Task: estimate the r²SCAN+rVV10 result for Ni2S2Te (P3).
Answer: total magnetic moment per atom 0.01 μB/atom

Task: estimate the r2SCAN result for Cu3MoO6 (Ia-3).
Answer: total magnetic moment per atom 0.00 μB/atom

Task: estimate the r²SCANh result for Mn2GaAl(AsO4)4 (C2) (remark: the magnetic order is undecided).
Answer: total magnetic moment per atom 0.33 μB/atom

Q: What does r2SCAN give for Mn4TaV (F-43m)?
A: The total magnetic moment per atom is 0.00 μB/atom.